Computed values

Calculations on ZnCsF3 (Pm-3m, no. 221) with PBE0 yield a theoretical direct band gap of 7.34 eV, a density ρ of 5.56 g/cm3 and a decomposition energy (negative if stable) of 49 meV/atom.
With TASK, we obtain for MgCaRb2F6 (Fm-3m, no. 225) an excess of the minimum direct energy gap over E_g (DFT, TASK functional) of 0.00 eV.